First-principles data

Cl⁻ formation from gas-phase TaO$_{2}$Cl⁻ by neutral loss of TaO$_{2}$ / ωB97M-V//ωB97X-D3(BJ) (remark: not checked against measurements) / dissociation energy at 0 K: 3.84 eV
fluorine interstitial (F_i) in a-In-Ga-Zn-O with In:Ga:Zn = 4:2:3, site where it relaxes to a fluoride ion in charge state -1, F coordinated to two In atoms at 2.09 and 2.09 Å, E$_{F}$ at the CBM, relative to ½F$_{2}$ / HISS (remark: a learned potential made the glass; not checked against measurements; one site in one model; includes a lasting rearrangement of the glass) / formation energy (charge -1): -4.71 eV
amorphous ternary oxide containing indium and zinc in a mole ratio of 1 to 3, Zn atom (bonded to 4 O; 3.47 Å from the defect) at an O vacancy (charge +2; the missing O was bonded to 2 In and 2 Zn; nearest metals In at 1.6 Å, Zn at 2.8 Å, In at 2.8 Å, Zn at 3.2 Å and Zn at 3.2 Å) / r²SCAN (remark: such values missed their lab check; a learned potential made the glass; includes a lasting rearrangement of the glass) / quadrupole coupling C_Q of ⁶⁷Zn: 9.0 MHz / field-gradient asymmetry η: 0.86
gaseous aluminium triiodide (AlI3), Al atom (bonded to 3 I), single molecule in vacuum / r2SCAN ΔSCF on r2SCAN+rVV10 geometries (remark: its lab check passed, but lacked some of these elements; its calibration, in a metal, may not carry over) / core-level Al 2p3/2 binding energy (from the vacuum level, calibrated to one measured line): 81.67 eV
gaseous Ta(NtBu)Cl, name: (tert-butylimido)chlorotantalum / binary-encounter-Bethe (BEB) theory on Hartree-Fock orbitals with an ωB97M-V threshold (remark: not checked against measurements; Hartree-Fock's electronic state may differ from DFT's; spin-contaminated) / peak total electron-impact ionization cross section: 20.8 Å² / electron energy at the peak of the ionization cross section: 71 eV
a single Mn adatom at a B step (with a triangular microfacet) of Cu(111) / r2SCAN+rVV10 (remark: this method missed its lab check on metal adatoms) / adsorption energy at the step's foot, from the free atom (negative if bound): -3.407 eV
polar orthorhombic (Pca21) HfO2 with Mn on 9.38% of the cation sites and compensating vacancies on 4.69% of the O sites, stress-free, one quasi-random Hf29Mn3O61 cell, single domain, axis 1 the long one and 3 along the polarization as counted from fluorite / r2SCAN+rVV10 (remark: not checked against measurements; the polar phase is strongly distorted) / elastic constant C44: 69 GPa / elastic constant C55: 52 GPa / elastic constant C66: 74 GPa
amorphous ternary oxide containing indium and gallium in a mole ratio of 1 to 1, O atom (bonded to 2 In and 1 Ga at 1.85 to 2.13 Å), quenched, defect-free, sample ID 2 / r²SCAN (remark: such values missed their lab check; a learned potential made the glass) / quadrupole coupling C_Q of ¹⁷O: 5.37 MHz / field-gradient asymmetry η: 0.22
PF$_{2}$O adsorbate on Pt(111) / RPBE//rev-vdW-DF2 (remark: the same calculation in rev-vdW-DF2 missed its lab check) / formation energy (against H2O(g), PH3(g), HF(g) and H2(g)): -1.47 eV
polar Pca2₁ phase of HfO$_{2}$ with 3.12 cat.% Cd and compensating vacancies on 1.56% of O sites, zero stress, single Hf$_{31}$CdO$_{63}$ SQS, single domain, axis 1 ∥ long axis, axis 3 ∥ P (fluorite reference) / r²SCAN (remark: not checked against measurements) / piezoelectric constant d33: -1.3 pm/V / piezoelectric constant d31: -3.2 pm/V / piezoelectric constant d32: -2.0 pm/V / piezoelectric constant d15: -2.9 pm/V / piezoelectric constant d24: 6.4 pm/V / piezoelectric constant d33,f of a clamped film (along c): -2.84 pm/V
ruthenium deposition on Ru(0001) via successive (η6-PhEt)Ru(η4-butadiene) and O$_{3}$ thermal ALD half-cycles, doses: 10 Pa for 2 s then 100 Pa for 10 s, with 5 s purges, PhEt: ethylbenzene / a mean-field microkinetic model on rev-vdW-DF2 (worse than guessing on published processes) (remark: this model missed its lab check; the precursor already loosens a ligand as it lands; the model has no sink for the precursor's carbon, so any that stays limits growth; no sign that the precursor is stable; rests on which adsorbates are assumed to crowd each other; the precursor may go on decomposing, so the real window may end far lower; the film may be impure) / highest temperature of the ALD window (scanned from 50 to 400 °C): 400 °C
CoCp2 adsorbed on α-cristobalite SiO2(101) with 4.9 single silanols per nm², non-dissociative adsorption, θ = 0.61 nm⁻² / RPBE-D3//r2SCAN+rVV10 (remark: the same calculation in r2SCAN+rVV10 missed its lab check) / adsorption energy (negative if bound): -0.66 eV